First-principles data

BEEF-vdW gives NaPSr (P4/nmm, #129) a theoretical lowest direct bandgap of 1.32 eV.
r2SCAN+rVV10 gives LiNOZr (Pmmn, #59) a theoretical lowest direct bandgap of 2.12 eV.
DFT-r2SCAN gives BaSrCu2S3 (I4mm) a theoretical lowest direct bandgap of 1.88 eV.
DFT-HSE06 predicts that Sr4Lu3F17 (R-3) has a theoretical lowest direct bandgap of 8.65 eV, a theoretical band gap in the presence of spin-orbit coupling of 8.63 eV, a mass per unit volume of 6.22 g cm⁻³ and a decomposition energy ΔE_d (compound minus competing phases) of -14 meV/atom.
r2SCANh gives AgCsF6 (R-3, #148) a theoretical lowest direct bandgap of 3.33 eV, a mass per unit volume of 4.21 g cm⁻³ and a decomposition energy ΔE_d (compound minus competing phases) of -30 meV/atom.
DFT-HSE06 gives K2CoO3 (Cmcm) a theoretical lowest direct bandgap of 3.11 eV.
HSEsol gives CsPaSe3 (Pnma, #62) a theoretical lowest direct bandgap of 2.39 eV, a mass per unit volume of 5.85 g cm⁻³ and a decomposition energy ΔE_d (compound minus competing phases) of 22 meV/atom.
DFT-r2SCAN predicts that MgNaScTe3 (R3m, #160) has a theoretical lowest direct bandgap of 1.65 eV and a theoretical band gap in the presence of spin-orbit coupling of 0.99 eV.
DFT-HSE06 predicts that GeMoO4 (P2/c, #13) has a theoretical lowest direct bandgap of 1.10 eV.
DFT-HSE06 gives ST12 Ge a theoretical lowest direct bandgap of 0.97 eV, a mass per unit volume of 5.81 g cm⁻³ and a decomposition energy ΔE_d (compound minus competing phases) of 167 meV/atom. Experimentally, it has a density of 5880 kg/m³ (γ, tP12, metastable, decompressed from high pressure).
r2SCAN+U gives MoO5P (P4/n, #85) a theoretical lowest direct bandgap of 2.38 eV.
DFT-r2SCAN gives TaN2 (C2/m) a theoretical lowest direct bandgap of 1.89 eV.
DFT-HSE06 predicts that B2Ba3O12Ti3 (P-62m, #189) has a theoretical lowest direct bandgap of 4.19 eV.
DFT-r2SCAN gives Ag2HfMgO4 (Pbcn, #60) a theoretical lowest direct bandgap of 2.36 eV.
r2SCAN+rVV10 gives PdGa2Te4 (I4/m) (no spin) a theoretical lowest direct bandgap of 1.26 eV.
HSE06+D3 predicts that BrCuHO (P21/c, #14) has a theoretical lowest direct bandgap of 3.03 eV and a mass per unit volume of 4.56 g cm⁻³.
DFT-HSE06 gives BaCdSe2 (Pnma, #62) a theoretical lowest direct bandgap of 2.07 eV.
r2SCAN+rVV10 predicts that α-F2Kr (I4/mmm, #139) has a theoretical lowest direct bandgap of 3.62 eV.
DFT-HSE06 gives CsCl-type BrRb a theoretical lowest direct bandgap of 5.57 eV. Experiment gives BrRb (rocksalt, Fm-3m) a band gap of 7.4 eV.
r2SCAN+U gives Fe2K2O9PV (C2/m, #12) a theoretical lowest direct bandgap of 2.41 eV.
DFT-r2SCAN predicts that Sc4BN5 (C2) has a theoretical lowest direct bandgap of 0.79 eV.
DFT-HSE06 predicts that Be5O24Si6Zn7 (P1, #1) has a theoretical lowest direct bandgap of 5.74 eV, a mass per unit volume of 3.86 g cm⁻³ and a decomposition energy ΔE_d (compound minus competing phases) of 19 meV/atom.
r2SCANh gives Cs8In6O26Si7 (P1, #1) a theoretical lowest direct bandgap of 3.45 eV, a mass per unit volume of 4.96 g cm⁻³ and a decomposition energy ΔE_d (compound minus competing phases) of 72 meV/atom.
DFT-HSE06 predicts that NbO(PO4) (P41212) has a theoretical lowest direct bandgap of 4.17 eV.